At the HSE level, the Bi$_{2}$SnTe$_{4}$(0001) surface (R-3m) (top layer Te, then Bi, from the bulk band edges) shows an ionization potential (IP) of 5.1 eV.